Simulation summary

According to HSE, interstitial Si inside the layer in free-standing monolayer MoSi2N4 (remark: such values missed their lab check) has a (+1/+2) double donor level above the valence band of -0.40 eV, a (+1/+2) double donor level below the conduction band of 2.68 eV and a (+2/+1) charge transition level relative to the vacuum level of -6.19 eV. At the dielectric-dependent range-separated hybrid r²SCAN level, nitrogen atom replacing oxygen in a free-standing SnO monolayer (remark: such values missed their lab check) shows a (0/+1) donor level above the valence band of 1.11 eV, a (0/+1) donor level below the conduction band of 4.51 eV, a (+1/0) charge transition level relative to the vacuum level of -5.95 eV, a (-1/0) acceptor level above the valence band of 2.19 eV, a (-1/0) acceptor level below the conduction band of 3.43 eV and a (0/-1) charge transition level relative to the vacuum level of -4.86 eV. According to HSE, the phosphorus–fluorine complex (P_N–F_i) in wurtzite GaN (global-minimum configuration found for each charge state) (remark: not checked against measurements) has a (+1/+3) transition level above the valence band of 0.98 eV, a rate of change with pressure of E_T − E_V for the (+3/+1) level of -14 meV/GPa and a ∂(E_CBM − ε(+3/+1))/∂P of 52 meV/GPa. According to G0W0 from r²SCAN + r²SCAN relaxation energies, a strontium dopant on a carbon site in 4H-SiC (at the 2a Wyckoff position with 4 Si nearest neighbours, average distance 1.89 Å) (remark: a lower state may be missing; an unsure finite-size correction; the host's gap may be too narrow; a doubtful quasiparticle; not converged with the cell's size; not checked against measurements) has a (+2/+3) triple donor level above the valence band of 1.58 eV. At the HSE level, an oxygen vacancy in ordered Hf0.5Zr0.5O2 (Pc, No. 7) (O site, 2 Hf + 1 Zr neighbours at a mean 2.11 Å, net moment 0 μB at charge +2 and 1 μB at charge +1) shows a (+1/+2) double donor level above the valence band of 3.76 eV and a (+1/+2) double donor level below the conduction band of 1.85 eV. At the HSE level, Re on Mo's site beside a vacancy of S in free-standing monolayer 2H-MoS2 (remark: such values missed their lab check) shows a (0/+1) donor level above the valence band of 0.65 eV, a (0/+1) donor level below the conduction band of 1.57 eV, a (+1/0) charge transition level relative to the vacuum level of -5.73 eV, a (-1/0) acceptor level above the valence band of 1.77 eV, a (-1/0) acceptor level below the conduction band of 0.46 eV and a (0/-1) charge transition level relative to the vacuum level of -4.61 eV. At the HSE level, a free-standing 2H-WSe2 monolayer containing N_Se next to V_Se in the opposite Se sublayer (remark: such values missed their lab check) shows a (0/+1) donor level above the valence band of 0.63 eV, a (0/+1) donor level below the conduction band of 1.44 eV, a (+1/0) charge transition level relative to the vacuum level of -4.84 eV, a (-1/0) acceptor level above the valence band of 1.55 eV, a (-1/0) acceptor level below the conduction band of 0.53 eV and a (0/-1) charge transition level relative to the vacuum level of -3.92 eV. According to r²SCAN+rVV10+SOC, substitutional Ti on the Mo site next to Te vacancy in freestanding 2H-MoTe2 monolayer (remark: such values missed their lab check) has a (-2/-1) double acceptor level above the valence band of 1.08 eV, a (-2/-1) double acceptor level below the conduction band of -0.04 eV and a (-1/-2) charge transition level relative to the vacuum level of -3.87 eV. At the HSE level, a hydrogen interstitial defect in paratellurite (TeO2) (remark: the host's gap may be too narrow; not checked against measurements) shows a (-1/+1) transition level above the valence band of 2.95 eV and a (-1/+1) transition level below the conduction band of 1.26 eV. According to r²SCAN with HSE06 band edges, P on N's site in Ta3N5 (Cmcm) (on the 8f site with 4 Ta neighbours at a mean 2.12 Å) (remark: an unsure finite-size correction) has a (+4/+6) transition level above the valence band of 1.23 eV and a (+4/+6) transition level below the conduction band of 1.04 eV. According to HSE, a copper interstitial defect in ordered PbZr0.5Ti0.5O3 (R3m, No. 160) (remark: a lower state may be missing; less sure for a partly filled d or f shell; the host's gap is unsure; this method missed its lab check) has a (+2/+3) triple donor level above the valence band of 0.55 eV, a (+2/+3) triple donor level below the conduction band of 3.38 eV, a (+1/+2) double donor level above the valence band of 1.94 eV and a (+1/+2) double donor level below the conduction band of 1.99 eV. At the G0W0 from r²SCAN + r²SCAN relaxation energies level, interstitial As in YAG (Y3Al5O12) (Ia-3d) (remark: a lower state may be missing; the host's gap may be too narrow; not converged with the cell's size; not checked against measurements) shows a (-1/+1) transition level above the valence band of 5.05 eV. According to r²SCAN, interstitial C next to interstitial H in diamond cubic Si (Fd-3m) (in its lowest form at each charge) has a (0/+1) donor level above the valence band of 0.30 eV, a rate of change with pressure of E_T − E_V for the (+1/0) level of -11 meV/GPa and a ∂(E_CBM − ε(+1/0))/∂P of -7 meV/GPa. At the r²SCAN+rVV10 on r²SCAN geometries level, interstitial Co in amorphous Si3N4 (lowest-energy site per supercell, averaged over supercells) (remark: not checked against measurements; a learned potential made the glass; the guest binds to a flaw of the glass in some cells; charge or spin leaves the guest in some cells; an electronic state is unsure; inside a band) shows a (+2/+3) triple donor level above the valence band of -0.70 eV. At the G0W0 from r²SCAN + r²SCAN relaxation energies level, Ir on Si's site in α-Si3N4 (P31c) (on the 6c site with 4 N neighbours at a mean 1.74 Å) (remark: spin-orbit coupling matters here, and is left out; less sure for a partly filled d or f shell; a charge may not be stable; the host's gap may be too narrow; not converged with the cell's size; not checked against measurements) shows a (-2/-1) double acceptor level above the valence band of 4.55 eV. According to G0W0 from r²SCAN + r²SCAN relaxation energies, an erbium dopant on a silicon site in zincblende Ge0.5Si0.5 (remark: not converged with the cell's size; a charge may not be stable; not checked against measurements; 4f levels left out) has a (0/+1) donor level above the valence band of 0.36 eV and a (-1/0) acceptor level above the valence band of 0.50 eV. At the DD-r²SCAN level, a rhenium dopant on a silicon site in quartz (SiO2) (P3_221, No. 154) (net magnetization 1 μB (q = 0), 2 μB (q = -1), metastable geometry for q = -1) shows a (-1/0) acceptor level above the valence band of 7.35 eV and a (-1/0) acceptor level below the conduction band of 3.23 eV. According to DD-PBE0 on r²SCAN geometries, an extra Al atom in amorphous Sc2O3 (mean over cells' lowest sites) (remark: not checked against measurements; a learned potential made the glass; charge or spin leaves the guest in some cells; an electronic state is unsure; this method may prefer other sites; a charge between them is left out, as it didn't stay on the guest) has a (+1/+3) transition level above the valence band of 4.84 eV. According to HSE, Hg on C's site in C (Fd-3m) (in its lowest form at each charge) (remark: the spin is unsure) has a (-1/0) acceptor level above the valence band of 2.76 eV, a rate of change with pressure of E_T − E_V for the (0/-1) level of 3 meV/GPa and a ∂(E_CBM − ε(0/-1))/∂P of 2 meV/GPa. According to r²SCAN with HSE06 band edges, a silver interstitial defect in monoclinic ZrO2 (remark: a lower state may be missing; less sure for a partly filled d or f shell; the host's gap may be too narrow) has a (+1/+2) double donor level above the valence band of 1.68 eV, a (+1/+2) double donor level below the conduction band of 3.53 eV, a (-1/+1) transition level above the valence band of 4.47 eV and a (-1/+1) transition level below the conduction band of 0.73 eV. At the dielectric-dependent range-separated hybrid r²SCAN level, substitutional Sb on the Sn site in a freestanding puckered SnS monolayer (remark: one charge is never the lowest in HSE06 (negative U); such values missed their lab check) shows a (0/+1) donor level above the valence band of 1.99 eV, a (0/+1) donor level below the conduction band of 1.09 eV, a (+1/0) charge transition level relative to the vacuum level of -3.68 eV, a (-1/0) acceptor level above the valence band of 1.87 eV, a (-1/0) acceptor level below the conduction band of 1.22 eV and a (0/-1) charge transition level relative to the vacuum level of -3.80 eV. According to r²SCAN with HSE06 band edges, P on O's site in Dy2O3 (Ia-3) (remark: an unsure finite-size correction; the host's gap may be too narrow; this method missed its lab check; 4f levels left out) has a (+1/+5) transition level above the valence band of 2.38 eV and a (+1/+5) transition level below the conduction band of 3.07 eV. At the HSE level, the nitrogen–hydrogen complex (N_O–H_i) in HfO2 (Pca2_1, No. 29) (global-minimum configuration found for each charge state) (remark: not checked against measurements) shows a (0/+2) transition level above the valence band of 1.54 eV, a rate of change with pressure of E_T − E_V for the (+2/0) level of -14 meV/GPa and a ∂(E_CBM − ε(+2/0))/∂P of 22 meV/GPa. At the r²SCAN level, interstitial Cu in amorphous HfO2 (lowest-energy site per supercell, averaged over supercells) (remark: not checked against measurements; a learned potential made the glass) shows a (+1/+2) double donor level above the valence band of 1.48 eV. According to r²SCAN+rVV10 with HSE06 band edges, Sn on S's site in wurtzite CdS (P63mc) has a (-1/0) acceptor level above the valence band of 1.87 eV and a (-1/0) acceptor level below the conduction band of 0.36 eV. At the HSE level, an yttrium dopant on a copper site in cuprite Cu2O (remark: spin-orbit coupling matters here, and is left out; a less sure level) shows a (+1/+2) double donor level above the valence band of 1.26 eV and a (+1/+2) double donor level below the conduction band of 0.78 eV. According to r²SCAN with HSE06 band edges, a niobium dopant on an aluminum site in zincblende AlAs (F-43m, No. 216) (remark: less sure for a partly filled d or f shell) has a (0/+1) donor level above the valence band of 0.79 eV and a (0/+1) donor level below the conduction band of 1.30 eV. According to DD-PBE0 on r²SCAN geometries, an extra Cu atom in methyl-doped organosilicate glass (SiCOH) at one CH3 to three Si (lowest-energy site per supercell, averaged over supercells) (remark: not checked against measurements; the glass is a bond-switching model) has a (+1/+2) double donor level above the valence band of 2.74 eV and a (-1/+1) transition level above the valence band of 6.96 eV. According to r²SCAN with HSE06 band edges, interstitial Ru in HfSiO4 (I41/amd) (remark: a lower state may be missing; less sure for a partly filled d or f shell; the host's gap may be too narrow) has a (-2/0) transition level above the valence band of 5.08 eV and a (-2/0) transition level below the conduction band of 2.17 eV. At the rev-vdW-DF2 level, H substitutional at the S site of freestanding single-layer 2H-WS2 (remark: such values missed their lab check) shows a (0/+1) donor level above the valence band of 0.50 eV, a (0/+1) donor level below the conduction band of 1.36 eV, a (+1/0) charge transition level relative to the vacuum level of -5.43 eV, a (-1/0) acceptor level above the valence band of 1.63 eV, a (-1/0) acceptor level below the conduction band of 0.23 eV and a (0/-1) charge transition level relative to the vacuum level of -4.30 eV. According to G0W0 from r²SCAN + r²SCAN relaxation energies, an oxygen dopant on a nitrogen site in Si2CN4 (Aea2, No. 41) (8b site, CN = 1 (C), d_avg = 1.21 Å) (remark: the host's gap may be too narrow; not converged with the cell's size; not checked against measurements) has a (0/+1) donor level above the valence band of 3.75 eV and a (-1/0) acceptor level above the valence band of 3.88 eV. At the r²SCAN with HSE06 band edges level, a tellurium dopant on a silicon site in FeSi-type RuSi (remark: an unsure finite-size correction; spin-orbit coupling matters here, and is left out; a level near a band edge may be too shallow; a charge may not be stable; this method missed its lab check) shows a (+1/+2) double donor level above the valence band of 0.57 eV and a (+1/+2) double donor level below the conduction band of 0.17 eV.